| compound | space group | system | functional | κL [W/m-K] | kL (no isotope scattering) [W/m-K] | κ_lat (grain size 100 nm) [W/m-K] | lattice thermal diffusivity αL [mm²/s] | volumetric heat capacity at constant volume [MJ/(m³ K)] | anharmonic linewidth/frequency (heat-capacity-weighted, %) |
|---|---|---|---|---|---|---|---|---|---|
| CaCrO4 | I41/amd | at 600 K | DFT-r2SCAN | 2.6 | 2.6 | 2.3 | 0.94 | 2.73 | 7.2 |